Formula; Space group; Functional; Remark; Bulk elastic modulus [GPa]
MnReAl10; No. 44; PET-OMat-S (machine-learned potential); -; 125
Pb6S5Se; P-3m1; DFT-LDA; -; 64
CsScS2; R-3m; SevenNet-l3i5 (machine-learned potential); -; 47
Cu3TaS2Te2; No. 35; PET-OMAD-S (machine-learned potential); -; 38
HfMo2Si6; No. 21; PET-OMat-S (machine-learned potential); -; 178
K2GaO2F; P-3m1; DFT (PBEsol); -; 88
Cu2ZnCl4; No. 111; DFT (PBEsol); -; 30
TaTiN2; No. 36; DFT (PBEsol); -; 317
HfNb2CN2; No. 107; MACE-MPA-0 (machine-learned potential); -; 297
SnBi4Se7; No. 164; vdW-DF-cx; -; 49
MgFePt2; No. 123; EAM (force field); doubtful: it relaxed to a cell whose proportions differ from the given one's by over 8%; 128
LiAlSnS4; No. 82; DFT (PBEsol); -; 27
BaPtAs2; P2/m; MACE-MPA-0 (machine-learned potential); -; 52
ordered Ga0.2Sc0.8N; No. 82; HISS; -; 166
In2GaNAs2; P3m1; HSE06 hybrid DFT; -; 77
Ag2NaInI4; P2/m; PET-MAD-S 1.6 (machine-learned potential); -; 23
ZnV4GaC2; No. 187; DFT (PBEsol); -; 182
ordered Sn2.5Ge0.5C2; No. 8; PET-OMAD-S (machine-learned potential); -; 105
InB3N4; No. 215; PET-OMAD-S (machine-learned potential); -; 270
Mn3PtC; No. 115; DFT (PBEsol); -; 184
Sc3Ru2Si; No. 123; DFT (PBEsol); -; 138
Cd3Zn2Te5; I-4m2; DFT (PBEsol); -; 44
ordered PtBr0.5Cl2.5I; No. 8; r²SCAN+D3(BJ); doubtful; 28
RbMg4P2Bi; No. 166; DFT (PBEsol); -; 36